Calculations on neutral interstitial nitrogen in Li2IrSi3 (P63/mmc) (36-atom cell, from the pure elements) with HSE06 (remark: doubtful: it includes the strain energy of another functional's geometry) yield a formation energy of 0.7 eV.
Calculations on CoAg2Cu3 (P-3m1) with PET-OMat-S (machine-learned potential) (remark: without LO-TO splitting) yield a highest-frequency Γ mode without LO–TO splitting of 251 cm^-1.
With optB88-vdW, we obtain for a neutral native strontium interstitial in Sr5Pd2Ag (Fmmm) (32-atom cell, from the pure elements) (remark: doubtful: it includes the strain energy of another functional's geometry) a formation energy of 2.5 eV.
With PBEsol, we obtain for the (110) surface of TaRuAu (I4mm) (7.0 Å film) a vacuum work function of 4.9 eV.
With PBEsol, we obtain for the (110) surface of La2STe2 (Cmc21) (8.7 Å film) an ionization potential of 4.8 eV.
Calculations on SrCuInSe3 (P21/m) with PBEsol yield a lowest zone-center optical phonon frequency (negative if imaginary) of 41.01 cm^-1.
With PET-MAD-S 1.6 (machine-learned potential), we obtain for HgZn2SSe2 (Cm) an E_form of -0.7 eV atom⁻¹.
Calculations on a neutral S interstitial in Sc8C3NS3 (R-3m) (30-atom cell) with r²SCAN yield a maximum change in position of a host atom of 0.032 Å.
With SevenNet-l3i5 (machine-learned potential), we obtain for germanium incorporated on the manganese sublattice in β-NiMn (1 in 16) a substitution energy E_sub of -0.2 eV.
With r²SCAN, we obtain for neutral antisite copper on the magnesium sublattice (12-fold site) in Mg2ScCu (P4mm) (32-atom cell, from the pure elements) a formation energy of 0.4 eV.
Calculations on marcasite-type OsTe2 (100) (21.1 Å film) with r²SCAN yield a mean NN distance of 2.611 Å, a film thickness t from the outermost nuclear positions of 20.94 Å and a smallest interatomic separation of 2.509 Å.
Calculations on a neutral selenium vacancy (3-fold site) in Sn2Se3 (R-3m) (35-atom cell) with HSE06+D3(BJ) yield a mean density of states in a window of roughly ±0.4 eV centred on E_F of 0.279 states/eV per atom.
Calculations on bismuth incorporated on the germanium sublattice (site 2 of 9) in ordered Sn0.125Ge0.5625Si0.3125 (Cm) (1 in 27) with GFN1-xTB (tight binding) yield a mean density of states in a window of roughly ±0.4 eV centred on E_F of 0.179 states/eV per atom.
With LDA, we obtain for manganese incorporated on the germanium sublattice in ZrGeO4 (I41/a) (1 in 4) a M_tot per cell of 3 μB and a maximum atom-resolved spin moment of 2.518 μB.
Calculations on InZr5N4 (C2/m) with PET-MAD-S 1.6 (machine-learned potential) yield a modulus of rigidity (Hill average) of 73.23 GPa, an isotropic Young's modulus in the Voigt–Reuss–Hill (VRH) scheme of 189.7 GPa, a highest phonon frequency at q = 0 for the cell used in the calculation of 506.5 cm^-1, a Poisson's ratio (Hill) of 0.295, an isotropic aggregate V_P of 6.034 km/s and a polycrystalline transverse sound velocity of 3.255 km/s.
Calculations on RhCu3Ga3 (0001) (P63/m) (8.2 Å film) with r²SCAN yield a mean NN distance of 2.549 Å, a film thickness t from the outermost nuclear positions of 6.697 Å and a smallest interatomic separation of 2.494 Å.
With HSEsol, we obtain for tellurium incorporated on the selenium sublattice (site 1 of 3) in a sheet of GaSe (1 in 18) an EA of 3.4 eV.
Calculations on tin incorporated on the scandium sublattice in ScTe (P63/mmc) (25% Sn) with HISS yield a mean density of states in a window of roughly ±0.4 eV centred on E_F of 0.434 states/eV per atom.
Calculations on a neutral fluorine vacancy in a sheet of CuF3 (32-atom cell) with HSE06 (remark: doubtful) yield an ionization potential of 9.9 eV.
Calculations on La3Au4Sn2 (010) (C2/m) (7.0 Å film) with HSE03 yield a mean density of states in a window of roughly ±0.2 eV centred on E_F of 0.428 states/eV per atom.
With PBEsol, we obtain for TiTaCo2 (110) (P4/mmm) (8.0 Å film) a mean density of states in a window of roughly ±0.2 eV centred on E_F of 0.878 states/eV per atom.
Calculations on Sc2Ag2SnS6 (010) (C2/m) (11.2 Å film) with HSE06 (remark: doubtful: it includes the strain energy of another functional's geometry) yield a surface energy per unit area of 0.7 J m⁻².
With r²SCAN, we obtain for a neutral thorium vacancy in Rb2ThPbS4 (P2/m) (32-atom cell) an average outward displacement of the defect's nearest neighbors of 0.400 Å and a maximum change in position of a host atom of 0.731 Å.
Calculations on BiInO3 (Pna21) with r2SCAN-L (remark: doubtful: it includes the strain energy of another functional's geometry) yield an E_form of -1.5 eV atom⁻¹.
Calculations on Na substituting for Hg in Cu2HgSnTe4 (I-42m) (1 in 4) with PBEsol yield a substitution energy E_sub of -0.6 eV.
Calculations on silicon incorporated on the arsenic sublattice in Sc4AsSe3 (I4/mmm) (1 in 4) with HSE12 yield a mean density of states in a window of roughly ±0.4 eV centred on E_F of 0.311 states/eV per atom.
Calculations on Ti3Nb3GeSi2 (P-62m) with HSE06 yield a stiffness matrix element C33 of 266.5 GPa, a stiffness matrix element C44 of 113.0 GPa, a Poisson's ratio (Hill) of 0.273, an isotropic aggregate V_P of 6.982 km/s, a polycrystalline transverse sound velocity of 3.900 km/s and a θ_D from elastic constants of 514.2 K.
With PET-OMat-S (machine-learned potential), we obtain for the (110) surface of VCrRuGa (F-43m) (4.2 Å film) a surface energy per unit area of 2.0 J m⁻².
With MGGAC, we obtain for a sheet of WSTe (R3m) (2 layers) a reciprocal of the direction-averaged inverse hole effective mass of 0.624 m0.
Calculations on NiBiTe (11-20) (P3m1) (8.0 Å film) with LDA (remark: doubtful: it includes the strain energy of another functional's geometry) yield a surface energy per unit area of 0.8 J m⁻².
Calculations on W substituting for Ti in L12 TiIr3 (Pm-3m) (1 in 8) with r²SCAN yield an a-axis length of 3.853 Å, a ⟨d⟩ from the doped site to its 12 NNs of 2.713 Å and a per-atom volume change ΔV/V_0 of 0.165 %.
With SevenNet-l3i5 (machine-learned potential), we obtain for Ag3Au5Sn8 (C2/m) a bulk modulus K of 65 GPa.